{"compound": "monoclinic ordered CdI1.25Br0.75", "space_group": "Pm, no. 6", "method": "MS-PBEl", "remark": "doubtful: it includes the strain energy of another functional's geometry", "mixing energy relative to CdBr2 and CdI2 in the R-3m structure [meV atom⁻¹]": 4.412}